{"formula": "Rb2ZrClBr5", "sg": "I4mm", "xc": "DFT (r2SCAN)", "V/N [Å³ per atom]": 33.9}